| crystal | symmetry | system | functional | remark | result |
|---|---|---|---|---|---|
| reaction NiCp(NO)* → Ni(cyclo[CCHCHCHCH])(NO)* + H* on Ni/Si-terminated NiSi(111) | - | - | rev-vdW-DF2 | - | C-H bond length in the transition state (breaking bond) 1.59 Å; imaginary frequency of the transition state (magnitude, rigid slab) 1192 cm-1; Q$_{ads}$^TS (Bader, net) -2.67 e; ΔE$_{ZPE}$‡ for the forward reaction -0.21 eV |
| a-Ta$_2$O$_5$ with a surface OH coverage of 4.7 per nm² | - | reaction O-[C3H9Si]* + Ru(EtCp)2 → O-Ru(EtCp)* + [C3H9Si]EtCp (Ru(EtCp)2 = bis(ethylcyclopentadienyl)ruthenium) at a full inhibitor layer of (dimethylamino)trimethylsilane (bound by SiMe3(NMe2) + H* → SiC3H9* + C2H7N; 3.9 per nm²), in-plane cell area 1.27 nm² | optB88-vdW//r2SCAN+rVV10 | not checked against measurements; from a constrained structure, not a true saddle; one patch of a glass that a learned potential made; the slab has a lower form | ΔE$_{TS}$ (vs. separated reactants) 5.55 eV |
| bare Cu(111) | - | reaction aniline → NHPh* + H* (dissociative adsorption), 0.88 nm² cell | r2SCAN+rVV10 | - | transition-state interatomic distance of the H–N bond broken in the reaction 1.62 Å; lower bound on ν$_{imag}$ at the transition state 1067 cm-1 |
| amorphous SiO$_2$ with a free OH surface concentration of 1.4 × 10¹⁴ cm⁻² | - | recoil ejection of O from the surface, outward normal impulse on the oxygen atom, bound to the surface via 2 silicon neighbors and recessed 0.64 Å from the highest atom, recoil energy 11.25 eV, one trajectory in a 1.45 nm² cell at 0 K | r2SCAN molecular dynamics | a learned potential made the glass | upward displacement of the O atom at 4.75 fs 0.54 Å; upward displacement of the O atom at 10.37 fs 1.06 Å; upward displacement of the O atom at 18.17 fs 1.58 Å; upward displacement of the O atom at 27.17 fs 2.01 Å; upward displacement of the O atom at 40.67 fs 2.51 Å; upward displacement of the O atom at 57.17 fs 3.01 Å |
| baddeleyite (ZrO$_2$) | - | native Zr interstitial, charge +1, spin 1/2, about C1 symmetry, nucleus: O with 4 Zr at 2.14 to 2.24 Å, 2.16 Å from the atom with the most spin | r2SCAN on HSE06 geometries | - | ¹⁷O quadrupole coupling constant 1.12 MHz; net spin within the atom's Voronoi cell 0.044 electrons |
| amorphous Al2O3 with 7.2 OH per nm² | - | reaction SiMe2(nOct)(NMe2) → SiMe2(nOct)* + NMe2* (SiMe2(nOct)(NMe2) = (dimethylamino)dimethyl(octyl)silane), 2.22 nm² cell | r2SCAN+rVV10 | one patch of a glass that a learned potential made; the slab has a lower form | d$_{TS}$(Si–O) of the bond formed in the reaction 1.90 Å; d$_{TS}$(N–Al) of the bond formed in the reaction 1.88 Å; Si–N separation at the saddle point for the bond that breaks 2.22 Å; TS imaginary frequency (lower bound) 108 cm-1 |
| gas-phase reaction RhCp(chd) + NH3 → Rh(NH2)(chd) + CpH | - | chd: 1,3-cyclohexadiene | r2SCAN-D4//PBE0-D3(BJ) | not checked against measurements | reaction enthalpy at 298 K 189.6 kJ mol⁻¹ |
| aqueous reaction of water with the SiGe model cluster Si(OH)$_3$-GeH$_3$ that breaks the Si–Ge bond | - | associative pathway in pure water, 3 extra explicit H2O | ωB97M-V/SMD//B3LYP-D4 | this method missed its lab check; ωB97M-V's barriers for Ge and SiGe are far above those from measured etch rates | overall free-energy barrier ΔG‡ (25 °C, largest climb from the reactants or any earlier minimum) 79.6 kJ mol⁻¹; log10 of the reaction rate per bond in 1/s from the Eyring equation for pure water at 25 °C -1.1 |
| F at the coincidence interface of Rh(111) with Ti(0001) | - | one solute atom per 1.00 nm², matched at 16:13 surface cells, rotated by 13.9°, Ti strained by 1.6% and 1.6% | PBEsol | the same calculation in r2SCAN missed its lab check; an idealized interface, with no sites tried inside the Ti; a lower structure may exist; the conductor would break within itself first | Rice-Wang change in cleavage work per impurity atom (negative when embrittling), impurity left on the Ti side of the cleaved interface -2.33 eV |
| 4H-SiC | - | substitutional B impurity at the C site, 4H polytype, charge 0, spin 1/2, on the quasi-cubic site of C, about C1 symmetry, nucleus: Si with 3 C at 1.87 to 1.91 Å and 1 B at 1.97 Å, 1.97 Å from the atom with the most spin | PBEsol on HSE06 geometries | - | net spin within the atom's Voronoi cell 0.053 electrons |
| a-HfO$_2$ with a surface OH coverage of 6.7 per nm² | - | reaction [C5H7O2]* + Hf(NEtMe)4 → NEtMe* + [C5H7O2]Hf(NEtMe)3* (Hf(NEtMe)4 = tetrakis(ethylmethylamido)hafnium) at a full inhibitor layer of acetylacetone (enol) (bound by Hacac + OH* → C5H7O2* + H2O; 3.3 per nm²), 1.19 nm² slab cell, gas phase at 10 Pa | transition-state theory on r2SCAN+rVV10 | not checked against measurements; a higher saddle may lie on the way; a product has no bond to the surface, and might desorb; an unconfirmed saddle; crowded by its periodic images; one patch of a glass that a learned potential made; with estimated vibrations | log10(net TOF / s⁻¹) at 150 °C, without competing reactions -27.7; log10(net TOF / s⁻¹) at 250 °C, without competing reactions -23.8; log10(net TOF / s⁻¹) at 350 °C, without competing reactions -21.1 |
| S substituting for Si at the metastable form of the coincidence interface of C54 TiSi2(001) with N-terminated wurtzite AlN(000-1) | - | one solute atom per 0.79 nm², matched at 4:9 surface cells, rotated by 0.1°, AlN strained by 2.5% and 1.9%, with a the shortest axis and c the longest | r2SCAN | not checked against measurements; an idealized interface, with no sites tried inside the AlN; the clean interface may be only metastable; the conductor would break within itself first | E$_{FS}$^seg, bulk TiSi$_2$ substitutional site to TiSi$_2$ fracture surface (negative if bound) -2.34 eV |
| decomposition of surface-bound SiHOC(CH$_3$)(CHC(CH$_3$)(O)) to adsorbed acetylacetonate and adsorbed SiH on molybdenum (321) | - | acac: acetylacetonate | harmonic transition-state theory on r2SCAN+rVV10//rev-vdW-DF2 | the same calculation in rev-vdW-DF2 missed its lab check on barriers; no saddle, as the path falls straight to the products | lg(k$_{fwd}$/s⁻¹) at 200 °C 11.2; lg(k$_{fwd}$/s⁻¹) at 300 °C 11.5; lg(k$_{fwd}$/s⁻¹) at 400 °C 11.7; log10 of the backward rate constant in site⁻¹ s⁻¹ at 300 °C and unit coverages 6.2 |
| amorphous InGaZnO4 (cooled at 3 K/ps) | - | O atom (bonded to 3 In and 1 Zn; 3.27 Å from the defect) at interstitial H (charge -1; as H on metal; nearest metals Zn at 1.6 Å, In at 1.8 Å, In at 3.4 Å, In at 3.4 Å and Zn at 3.4 Å) | r2SCAN | such values missed their lab check; a learned potential made the glass; usually not the lowest form at this charge; includes a lasting rearrangement of the glass | ¹⁷O C_Q 2.16 MHz; electric field gradient asymmetry parameter 0.32 |
| TaSi$_2$ | P6$_2$22 | diffusion of interstitial Ti | r2SCAN | - | μ(Ti) at the transition state 0.0 Bohr magnetons; relaxation volume ΔV$_{rel}$ at the transition state 21.2 Å³; minimum Ti-Si distance at the transition state 2.31 Å; minimum Ti-Ta distance at the transition state 2.56 Å |
| the reaction Ru(acac)2(CO)2(g) + SiH3CH3(g) → RuSi(s) + 7/5 CH2CCCCH2(g) + 6 CO(g) + 36/5 H2(g) | - | acac: acetylacetonate | optB88-vdW//rev-vdW-DF2 | this method missed its lab check, putting depositions too far uphill | electronic contribution to the reaction energy 13.25 eV; reaction Gibbs energy at 200 °C with all gaseous species at partial pressures of 1 bar 2.94 eV; reaction Gibbs energy at 300 °C with all gaseous species at partial pressures of 1 bar 1.16 eV; reaction Gibbs energy at 400 °C with all gaseous species at partial pressures of 1 bar -0.62 eV |
| α-GaN | - | substitutional P impurity at the N site complexed with a H interstitial defect, charge 0, spin 1/2, about Cs symmetry, nucleus: Ga with 4 N at 1.95 to 1.97 Å and 1 H at 2.22 Å, 2.22 Å from the atom with the most spin, mean of 2 alike | PBEsol on HSE06 geometries | this charge is never the stable one | ⁶⁹Ga nuclear quadrupole coupling eQV_zz/h 4.24 MHz; net spin within the atom's Voronoi cell 0.011 electrons |
| amorphous Si$_3$N$_4$ surface with 4.3 NH$_2$ nm⁻² and 4.3 NH nm⁻² | - | reaction N-H* + Ru(EtCp)(NC4H4) → N-Ru(EtCp)* + pyrrole (Ru(EtCp)(NC4H4) = (ethylcyclopentadienyl)(pyrrolyl)ruthenium) at a full inhibitor layer of acetylacetone (enol) (bound by Hacac + NH2* → C5H7O2* + NH3; 3.4 per nm²), 1.16 nm² slab cell, gas phase at 10 Pa | transition-state theory on ωB97M-V//r2SCAN+rVV10 | not checked against measurements; from a constrained structure, not a true saddle; its edge-sharing tetrahedra may be unusually reactive; one patch of a glass that a learned potential made; the final products' energy is unknown; the slab has a lower form; with estimated vibrations | log10(net TOF / s⁻¹) at 150 °C, without competing reactions -64.6; log10(net TOF / s⁻¹) at 250 °C, without competing reactions -52.6; log10(net TOF / s⁻¹) at 350 °C, without competing reactions -44.4 |
| reaction CClBrI$_2$(g) + e⁻ → CClI$_2$(g) + Br⁻(g) | - | - | CCSD(T)//ωB97X-D3(BJ) | not checked against measurements | reaction threshold energy from thermochemistry at 0 K -1.07 eV |
| amorphous In-Ga-Zn-O (In:Ga:Zn = 1:1:4) | - | Ga atom (neighbours O at 1.83, 1.85 and 1.87 Å; H at 1.61 Å; nearest metal Zn at 2.87 Å; 1.61 Å from the defect) at an O vacancy holding two H (charge 0; as two H on metals; the missing O was bonded to 2 Ga and 1 Zn; nearest metals Zn at 1.9 Å, Ga at 1.9 Å, Ga at 2.1 Å, Ga at 3.0 Å and Ga at 3.1 Å) | r2SCAN | such values missed their lab check; a learned potential made the glass; includes a lasting rearrangement of the glass | gallium-71 quadrupolar coupling C_Q -13.6 MHz; electric field gradient asymmetry parameter 0.38 |
| NaCl-type AlN with 8.33% Mg and 8.33% Ti substitution on the cation sublattice | - | fully relaxed, single Al$_{40}$Mg$_4$Ti$_4$N$_{48}$ SQS | HSE06 on r2SCAN+rVV10 geometries | the same calculation in r2SCAN+rVV10 missed its lab check | total energy relative to the wurtzite structure 186.3 meV per formula unit |
| gaseous IrF | - | name: iridium monofluoride | B2GP-PLYP-D3(BJ)//ωB97X-D3(BJ) | not checked against measurements; includes a large, rough spin-orbit shift | vertical ionization potential 9.47 eV; first adiabatic ionization energy 9.43 eV; E(neutral) − E(anion) with both at the neutral equilibrium geometry 1.58 eV; adiabatic electron affinity (AEA) 1.75 eV |
| orthorhombic antipolar Hf$_{0.5}$Zr$_{0.5}$O$_2$ (space group No. 61, Pbca) containing titanium on 6.25% of its cation sites | - | epitaxially strained to the (001) plane of the polar phase at -2% biaxial strain, in its own lowest-energy orientation, single Hf$_{15}$Zr$_{15}$Ti$_2$O$_{64}$ SQS | r2SCAN | not checked against measurements | smallest of the three pseudocubic lattice parameters 4.930 Å; intermediate pseudocubic lattice parameter 5.160 Å; length of the longest pseudocubic cell edge 5.234 Å |
| Re | P6$_3$/mmc | diffusion of interstitial H, without tunneling correction, no direction given | r2SCAN + harmonic transition-state theory | this method missed its lab check on activation energies | diffusion coefficient ratio D(²H)/D(¹H) at 100 °C 1.77; diffusion coefficient ratio D(²H)/D(¹H) at 400 °C 1.06; diffusion coefficient ratio D(²H)/D(¹H) at 800 °C 0.85 |